When rhombohedral Bi8 Se3 (space group R-3m, no. 166) is calculated with optB86b-vdW, the E_form is -0.17 eV atom⁻¹.
We ran rev-vdW-DF2 on triclinic Bi2 C4 O6 (space group P-1, no. 2) (nonmagnetic calculation) and found that its E_form is -0.86 eV atom⁻¹.
When rhombohedral C1 Sc2 (space group R-3m, no. 166) is calculated with r2SCAN meta-GGA, the E_form is -0.58 eV atom⁻¹.
We ran r²SCAN+rVV10 on triclinic ordered In0.5Ga1.5O3 (space group P-1, no. 2) and found that its E_form is -2.08 eV atom⁻¹.
When monoclinic Ba1 O6 (space group C2/c, no. 15) is calculated with r2SCAN meta-GGA, the E_form is -0.83 eV atom⁻¹.
We ran r²SCAN+rVV10 on cubic Au1 Sb1 Sr2 (space group Fm-3m, no. 225) and found that its E_form is -1.05 eV atom⁻¹.
We ran r2SCAN meta-GGA on fluorite-type PtGa2 (space group Fm-3m) and found that its E_form is -0.63 eV atom⁻¹.
We ran r2SCAN meta-GGA on spinel ZnIn2O4 and found that its E_form is -1.76 eV atom⁻¹.
When Y3AuO (space group Cmcm) is calculated with r²SCAN+rVV10, the E_form is -1.68 eV atom⁻¹.
When AgCr3O8 (space group C2/m) is calculated with r²SCAN+U+rVV10, the E_form is -1.61 eV atom⁻¹.
When BeZnGe2As4 (space group I-4) is calculated with r²SCANh, the E_form is -0.24 eV atom⁻¹.
We ran HSE06 hybrid DFT on tetragonal P4 Si1 Sn1 Zn2 (space group I-4, no. 82) and found that its E_form is -0.32 eV atom⁻¹.
We ran PBE0 on monoclinic Au1 O2 Sr1 (space group C2/m, no. 12) and found that its E_form is -1.51 eV atom⁻¹.
When CdZnTe2 (space group I-42d) is calculated with r2SCAN meta-GGA, the E_form is -0.56 eV atom⁻¹.
When Hg3ZnTe4 (space group P-43m) is calculated with HSEsol, the E_form is -0.34 eV atom⁻¹.
We ran r2SCAN meta-GGA on tetragonal Cu6 K1 P2 (space group P4/mmm, no. 123) and found that its E_form is -0.18 eV atom⁻¹.
When rhombohedral Bi4 S1 Te2 (space group R-3m, no. 166) is calculated with rev-vdW-DF2, the E_form is -0.21 eV atom⁻¹.
When HfTaAs (space group Pnma) is calculated with r2SCAN meta-GGA, the E_form is -0.80 eV atom⁻¹.
When tetragonal Gd1 Pd1 Si3 (space group I4mm, no. 107) is calculated with r²SCAN+rVV10, the E_form is -0.64 eV atom⁻¹.
We ran r2SCAN meta-GGA on magnesioferrite (MgFe2O4) and found that its E_form is -2.00 eV atom⁻¹. In experiments on it, the formation enthalpy is -1430 kJ/mol, or -2.1169 eV/atom (magnesioferrite, cubic, 298 K).
When LaRhSbO6 (space group P312) is calculated with r2SCAN meta-GGA, the E_form is -2.00 eV atom⁻¹.
When trigonal Au6 Bi2 Ca1 (space group P3m1, no. 156) is calculated with r2SCAN meta-GGA, the E_form is -0.28 eV atom⁻¹.
When Sr3Ag6Sn5 (space group Immm) is calculated with r²SCAN+rVV10, the E_form is -0.40 eV atom⁻¹.
We ran r2SCAN meta-GGA on tetragonal Au3 Hf2 Pd1 (space group P4mm, no. 99) and found that its E_form is -0.72 eV atom⁻¹.